BiAuHg2 (F-43m, #216), under 3 GPa pressure; GGA-PBE; density of states within about 0.2 eV of the Fermi energy 0.506 states/eV per atom; mean Fermi velocity ⟨v_F⟩ 8.002 10⁵ m/s
WMo (Cmmm), +0.8% uniaxial strain along [001]; GGA-PBEsol; density of states within about 0.2 eV of the Fermi energy 0.551 states/eV per atom; mean Fermi velocity ⟨v_F⟩ 7.606 10⁵ m/s
Ru3FeNi4 (R-3m, #166), under 7.5 GPa pressure; RPBE; density of states within about 0.2 eV of the Fermi energy 1.421 states/eV per atom; degree of spin polarisation around E_F -16.40 %; maximum local spin moment 2.587 Bohr magnetons
Pt2GeSi (P21); GGA-PBEsol; density of states within about 0.2 eV of the Fermi energy 0.301 states/eV per atom
NiCl2 (Fm-3m, #225); LDA (remark: doubtful); density of states within about 0.2 eV of the Fermi energy 0.698 states/eV per atom; degree of spin polarisation around E_F -88.49 %
RbYAl8 (C2/m), on the lattice of KYAl8; r²SCAN; density of states within about 0.2 eV of the Fermi energy 0.226 states/eV per atom
TiTaCo6 (P4/mmm), +4.5% biaxial strain in the (100) plane; GGA-PBEsol; density of states within about 0.2 eV of the Fermi energy 1.108 states/eV per atom; degree of spin polarisation around E_F -75.32 %; maximum local spin moment 1.131 Bohr magnetons
MnRuO4 (Cmmm, #65); GGA-PBE (remark: doubtful); density of states within about 0.2 eV of the Fermi energy 0.494 states/eV per atom; degree of spin polarisation around E_F 28.69 %; maximum local spin moment 2.613 Bohr magnetons
Ag4AsF (R-3m, #166), under 5 GPa pressure; PW91; density of states within about 0.2 eV of the Fermi energy 0.172 states/eV per atom
InSbTe3 (C2/m, #12); LDA; density of states within about 0.2 eV of the Fermi energy 0.332 states/eV per atom
IrNi2Si6 (P-3m1); r²SCAN (remark: doubtful); density of states within about 0.2 eV of the Fermi energy 0.228 states/eV per atom
ZnAl (P-6m2, #187); GGA-PBE; density of states within about 0.2 eV of the Fermi energy 0.353 states/eV per atom; mean Fermi velocity ⟨v_F⟩ 14.84 10⁵ m/s